Calculated properties

rhombohedral KLi$_2$ScI$_6$ (potassium lithium scandium iodide) (R3, rhombohedral) / r²SCAN+rVV10 / 3p orbital population per K atom (occupied states) 6.0 / K 3p-band center vs. VBM (occupied states) -12.66 eV / 3d orbital population per Sc atom (occupied states) 1.6 / 5p orbital population per I atom (occupied states) 5.5 / I 5p-band center vs. VBM (occupied states) -1.30 eV
orthorhombic Er$_2$YbS$_4$ (erbium ytterbium sulfide) (Pnma, orthorhombic) / r²SCAN / 5d orbital population per Er atom (occupied states) 1.8 / 5d orbital population per Yb atom (occupied states) 1.6 / 4f orbital population per Yb atom (occupied states) 13.7 / ytterbium 4f band centre (filled states only, Fermi level at zero) -0.18 eV / 3p orbital population per S atom (occupied states) 4.7 / sulfur 3p band centre (filled states only, Fermi level at zero) -4.15 eV
RbCeTeSe (R3m) / r²SCAN+rVV10 / 4p orbital population per Rb atom (occupied states) 6.0 / Rb 4p-band center vs. VBM (occupied states) -11.62 eV / 5d orbital population per Ce atom (occupied states) 1.7 / 4f orbital population per Ce atom (occupied states) 1.2 / Ce 4f-band center vs. VBM (occupied states) -0.19 eV / 5s orbital population per Te atom (occupied states) 1.7
trigonal TlMnIO$_6$ (P312, trigonal) / r²SCAN / 5p orbital population per I atom (occupied states) 1.5 / I 5p-band center vs. VBM (occupied states) -6.77 eV / 2p orbital population per O atom (occupied states) 4.9 / O 2p-band center vs. VBM (occupied states) -3.15 eV
orthorhombic BaSrGe (barium strontium germanide) (Pnma, orthorhombic) / r²SCAN / 5p orbital population per Ba atom (occupied states) 6.0 / Ba 5p-band center vs. VBM (occupied states) -14.15 eV / 4s orbital population per Ge atom (occupied states) 1.7 / Ge 4s-band center vs. VBM (occupied states) -7.19 eV / 4p orbital population per Ge atom (occupied states) 4.4 / Ge 4p-band center vs. VBM (occupied states) -0.95 eV
triclinic Ag$_2$AsPSe$_4$ (P1, triclinic) / r²SCAN+rVV10 / 4p orbital population per Se atom (occupied states) 4.4 / Se 4p-band center vs. VBM (occupied states) -2.94 eV
hexagonal Co$_2$Ta$_9$Se$_6$ (cobalt tantalum selenide) (P-62m, hexagonal) / r²SCAN / 3d orbital population per Co atom (occupied states) 7.7 / cobalt 3d band centre (filled states only, Fermi level at zero) -2.82 eV / 5d orbital population per Ta atom (occupied states) 4.0 / tantalum 5d band centre (filled states only, Fermi level at zero) -2.91 eV / 4p orbital population per Se atom (occupied states) 4.4 / selenium 4p band centre (filled states only, Fermi level at zero) -4.71 eV
Ca2RhCuIn (Imm2) / r²SCAN / 5p orbital population per In atom (occupied states) 2.8 / indium 5p band centre (filled states only, Fermi level at zero) -2.38 eV